DFT results

body-centered cubic Mo (at p = 5 GPa) was studied in DFT (PBE), where its D(E) averaged from about 0.2 eV below to about 0.2 eV above EF equals 0.615 states/eV per atom and its Fermi-surface average of vF equals 8.002 10⁵ m/s.
Within DFT-LDA, wurtzite AlN in P63mc is found to have a bulk modulus B of 211 GPa. Measurements on it find a bulk modulus of 200 GPa.